Calculated properties

Q: What does PBEsol+SOC give for Mn8SeTe7 (space group P3m1) (remark: not the ground state)?
A: The density of states N(E) averaged over approximately E_F ± 0.4 eV is 0.776 states/eV per atom, the largest on-site spin moment is 4.393 Bohr magnetons and the maximum absolute site-resolved orbital moment m_orb is 0.024 Bohr magnetons.

Task: estimate the DFT-PBEsol result for Hf3ZrTi2Au3Cu3 (space group Cmm2) (+2.4% uniaxial strain along [001]).
Answer: density of states N(E) averaged over approximately E_F ± 0.4 eV 0.543 states/eV per atom, E_strained − E_unstrained 3.306 meV/atom and σ (uniaxial, tension positive) 2.545 GPa

Q: What does DFT-HSE06 give for NbTaCN (space group P31m)?
A: The density of states N(E) averaged over approximately E_F ± 0.4 eV is 0.264 states/eV per atom.

Task: estimate the DFT-r2SCAN result for Ni3PdZn4As4 (space group P-43m).
Answer: density of states N(E) averaged over approximately E_F ± 0.4 eV 0.351 states/eV per atom, maximum zone-centre vibrational frequency of the computational cell 230.8 cm⁻¹ and mixing enthalpy with respect to F-43m NiZnAs and F-43m PdZnAs -1.357 meV/atom

Task: estimate the WC result for TiCr3N4 (space group Pm-3m) (remark: not the ground state).
Answer: density of states N(E) averaged over approximately E_F ± 0.4 eV 0.649 states/eV per atom, spin polarization near the Fermi level 47.42 % and largest on-site spin moment 2.349 Bohr magnetons

Q: What does mBEEF give for Sc3GeC (space group Pm-3m)?
A: The density of states N(E) averaged over approximately E_F ± 0.4 eV is 0.450 states/eV per atom.

Task: estimate the DFT (LDA) result for SnPb (space group P4/mmm).
Answer: density of states N(E) averaged over approximately E_F ± 0.4 eV 0.464 states/eV per atom, polycrystalline shear modulus in the Voigt-Reuss-Hill approximation 10.91 GPa, modulus of elasticity (Hill average) 30.77 GPa, Poisson's ratio (Voigt–Reuss–Hill average) 0.410, longitudinal sound velocity v_l (polycrystalline) 2.686 km/s and isotropic aggregate V_S 1.050 km/s

Q: What does HSE06+D3(BJ) give for Pt3SSe5 (space group R3) (remark: doubtful: it relaxed to a cell whose proportions differ from the given one's by over 8%)?
A: The density of states N(E) averaged over approximately E_F ± 0.4 eV is 0.162 states/eV per atom.

Task: estimate the DFT-PBEsol result for BaPtSnGe2 (space group Fmm2) (remark: doubtful: the average over energy may be far from the value at the Fermi level itself, and can even change the other way).
Answer: density of states N(E) averaged over approximately E_F ± 0.4 eV 0.345 states/eV per atom

Q: What does DFT-HSE06 give for Ti8Mo2NiPt (space group I4/mmm) (-0.75% biaxial strain in the (100) plane)?
A: The density of states N(E) averaged over approximately E_F ± 0.4 eV is 0.977 states/eV per atom, the E_strained − E_unstrained is 1.365 meV/atom and the mean in-plane stress σ_∥ (positive = tensile) is -1.575 GPa.

Q: What does DFT (LDA) give for Sr2Au4ZnAgAl4 (space group C2/m)?
A: The density of states N(E) averaged over approximately E_F ± 0.4 eV is 0.332 states/eV per atom.

Task: estimate the vdW-DF-cx result for Y2BC3 (space group Imm2).
Answer: density of states N(E) averaged over approximately E_F ± 0.4 eV 0.255 states/eV per atom

Q: What does rev-vdW-DF2 give for ZrTi (space group P-3m1) (2 + 2 superlattice)?
A: The density of states N(E) averaged over approximately E_F ± 0.4 eV is 1.288 states/eV per atom.

Q: What does PBEsol+SOC give for Fe2PbO4 spinel (remark: not the ground state)?
A: The density of states N(E) averaged over approximately E_F ± 0.4 eV is 0.778 states/eV per atom, the largest on-site spin moment is 3.826 Bohr magnetons and the maximum absolute site-resolved orbital moment m_orb is 0.038 Bohr magnetons.

Task: estimate the DFT-r2SCAN result for HfNbWAl9 (space group Fmm2).
Answer: density of states N(E) averaged over approximately E_F ± 0.4 eV 0.191 states/eV per atom

Task: estimate the DFT-HSE06 result for W3VSi2C6 (space group P3m1) (at 10 GPa).
Answer: density of states N(E) averaged over approximately E_F ± 0.4 eV 0.337 states/eV per atom